Computed values

[MACE-MPA-0+D3(BJ) (machine-learned potential)] AgBGeSe4 (space group #82): GH = 14.01 GPa, Hill Young's modulus EH = 38.19 GPa, C11 = 62.04 GPa, C12 = 32.09 GPa, C13 = 43.62 GPa, C33 = 54.83 GPa
[PBEsol] In3Ga3N2As4 (space group P3m1): GH = 36.37 GPa, Hill Young's modulus EH = 94.36 GPa, C11 = 127.1 GPa, C12 = 51.75 GPa, C13 = 47.50 GPa, C33 = 152.2 GPa
[PET-OMat-S (machine-learned potential)] InZr4MgC2 (space group #187): GH = 54.48 GPa, Hill Young's modulus EH = 136.8 GPa, C11 = 208.4 GPa, C12 = 61.30 GPa, C13 = 35.74 GPa, C33 = 166.4 GPa
[SevenNet-l3i5 (machine-learned potential)] La3SO3 (space group #148): GH = 35.01 GPa, Hill Young's modulus EH = 91.18 GPa, C11 = 131.8 GPa, C12 = 67.25 GPa, C13 = 45.27 GPa, C33 = 117.0 GPa
[MACE-MPA-0 (machine-learned potential)] Ni3PtFe2Mn4 (space group #99): GH = 57.49 GPa, Hill Young's modulus EH = 151.3 GPa, C11 = 157.3 GPa, C12 = 119.7 GPa, C13 = 130.7 GPa, C33 = 161.8 GPa
[BLYP] BaCa3Te4 (space group Cmmm): GH = 22.70 GPa, Hill Young's modulus EH = 56.51 GPa, polycrystalline Poisson's ratio ν (Hill average) = 0.245, polycrystalline P-wave velocity = 3.953 km s⁻¹, transverse sound velocity vt of the polycrystalline aggregate = 2.298 km s⁻¹
[PET-OMat-S (machine-learned potential)] NiMnAg4Ge2S8 (space group #38): GH = 18.03 GPa, Hill Young's modulus EH = 48.95 GPa, polycrystalline Poisson's ratio ν (Hill average) = 0.358, polycrystalline P-wave velocity = 4.233 km s⁻¹, transverse sound velocity vt of the polycrystalline aggregate = 1.992 km s⁻¹, θD from elastic constants = 239.6 K
[PET-OMat-S (machine-learned potential)] TaPt (space group Pmma): GH = 91.33 GPa, Hill Young's modulus EH = 242.3 GPa, polycrystalline Poisson's ratio ν (Hill average) = 0.327, polycrystalline P-wave velocity = 4.331 km s⁻¹, transverse sound velocity vt of the polycrystalline aggregate = 2.197 km s⁻¹, θD from elastic constants = 288.0 K
[SevenNet-0 (machine-learned potential)] Al5CoRh4 (space group #123): GH = 47.06 GPa, Hill Young's modulus EH = 130.3 GPa, C11 = 234.4 GPa, C12 = 165.9 GPa, C13 = 167.0 GPa, C33 = 222.5 GPa
[PET-OMat-S (machine-learned potential)] Hf6NiPt (space group Pm-3): GH = 27.25 GPa, Hill Young's modulus EH = 76.15 GPa, C11 = 193.0 GPa, C12 = 88.52 GPa, C44 = 17.07 GPa, polycrystalline Poisson's ratio ν (Hill average) = 0.397
[PBEsol] GaScF6 (space group #148): GH = 30.39 GPa, Hill Young's modulus EH = 56.11 GPa, C11 = 52.69 GPa, C12 = -28.57 GPa, C13 = 13.59 GPa
[SevenNet-0+D3(BJ) (machine-learned potential)] C7H7IO4 (space group #2) (remark: doubtful: it relaxed to a cell whose proportions differ from the given one's by over 8%): GH = 3.31 GPa, Hill Young's modulus EH = 8.87 GPa, polycrystalline Poisson's ratio ν (Hill average) = 0.342
[MACE-MPA-0 (machine-learned potential)] Zn3Cd2SSe4 (space group #160): GH = 19.73 GPa, Hill Young's modulus EH = 52.38 GPa, C11 = 81.21 GPa, C12 = 36.11 GPa, C13 = 31.13 GPa, C33 = 96.38 GPa
[MACE-MPA-0 (machine-learned potential)] AlCuW (space group #74): GH = 94.03 GPa, Hill Young's modulus EH = 246.4 GPa, polycrystalline Poisson's ratio ν (Hill average) = 0.310, polycrystalline P-wave velocity = 5.525 km s⁻¹, transverse sound velocity vt of the polycrystalline aggregate = 2.899 km s⁻¹, θD from elastic constants = 404.7 K
[PBEsol] ZnCN2 (zinc carbodiimide) (space group #194): GH = 28.50 GPa, Hill Young's modulus EH = 79.40 GPa, C11 = 157.2 GPa, C12 = 71.59 GPa, C13 = 86.97 GPa
[PBEsol] AlLiC (space group #194): GH = 51.66 GPa, Hill Young's modulus EH = 125.7 GPa, C11 = 276.6 GPa, C12 = 149.8 GPa, C13 = 22.45 GPa
[PET-MAD-S 1.6 (machine-learned potential)] YSc4N5 (space group I4/m): GH = 151.7 GPa, Hill Young's modulus EH = 355.1 GPa, C11 = 383.8 GPa, C12 = 78.02 GPa, C13 = 79.19 GPa, C33 = 375.5 GPa
[rVV10] C14H10Bi4 (space group P-1) (remark: doubtful: the k-mesh, or the interpolation on it, may be too coarse): GH = 8.49 GPa, Hill Young's modulus EH = 22.12 GPa
[PET-MAD-S 1.6 (machine-learned potential)] SnMo6Ge (space group #123): GH = 64.32 GPa, Hill Young's modulus EH = 174.0 GPa, C11 = 282.3 GPa, C12 = 151.9 GPa, C13 = 155.1 GPa, C33 = 285.9 GPa
[SevenNet-l3i5 (machine-learned potential)] ZnSn2O2Cl2 (space group #12): GH = 9.84 GPa, Hill Young's modulus EH = 25.41 GPa, polycrystalline Poisson's ratio ν (Hill average) = 0.291, polycrystalline P-wave velocity = 2.703 km s⁻¹, transverse sound velocity vt of the polycrystalline aggregate = 1.467 km s⁻¹, θD from elastic constants = 176.5 K
[MACE-MPA-0 (machine-learned potential)] InRhRuHf (space group #215): GH = 78.95 GPa, Hill Young's modulus EH = 206.3 GPa, max. Γ phonon freq. (computed cell) = 218.3 1/cm, E − E(F-43m ordering) = -7.100 meV atom⁻¹, polycrystalline Poisson's ratio ν (Hill average) = 0.306, polycrystalline P-wave velocity = 4.805 km s⁻¹
[PET-OMat-S (machine-learned potential)] Mg3La3Pt2Pd (space group P-62m): GH = 21.81 GPa, Hill Young's modulus EH = 58.83 GPa, C11 = 85.07 GPa, C12 = 46.06 GPa, C13 = 57.66 GPa, C33 = 94.65 GPa
[SevenNet-0+D3(BJ) (machine-learned potential)] BeCdSiO4 (space group I-4): GH = 51.30 GPa, Hill Young's modulus EH = 132.3 GPa, C11 = 198.0 GPa, C12 = 95.41 GPa, C13 = 77.15 GPa, C33 = 107.9 GPa
[PET-OMat-S (machine-learned potential)] AlGa4BAs6 (space group #156), same cell size and shape as Ga4AlBP6: GH = 39.96 GPa, Hill Young's modulus EH = 107.9 GPa, C11 = 179.6 GPa, C12 = 90.70 GPa, C13 = 82.08 GPa, C33 = 216.3 GPa